Within r²SCAN, a neutral phosphorus-on-arsenic antisite (P<sub>As</sub>) in InB<sub>3</sub>P<sub>2</sub>As<sub>2</sub> [Amm2] (72-atom supercell) is found to have an average nearest-neighbor outward relaxation at the defect site of -0.085 Å and a largest displacement magnitude among host-lattice atoms of 0.090 Å.
Within r²SCAN, a neutral vacancy on the antimony sublattice (V<sub>Sb</sub>) in TiSbTe [C2/m] (30-atom supercell) is found to have an average nearest-neighbor outward relaxation at the defect site of -0.022 Å and a largest displacement magnitude among host-lattice atoms of 0.637 Å.
Within r²SCAN, a neutral platinum-on-rhodium antisite (Pt<sub>Rh</sub>) in V<sub>2</sub>RhPt [Cmmm] (32-atom supercell) is found to have an average nearest-neighbor outward relaxation at the defect site of 0.016 Å and a largest displacement magnitude among host-lattice atoms of 0.024 Å.
Within r²SCAN, a neutral vacancy on the cadmium sublattice (V<sub>Cd</sub>) (site 2 of 2) in Cd<sub>4</sub>HfSnO<sub>8</sub> [P2/m] (28-atom supercell) is found to have an average nearest-neighbor outward relaxation at the defect site of 0.133 Å and a largest displacement magnitude among host-lattice atoms of 0.797 Å.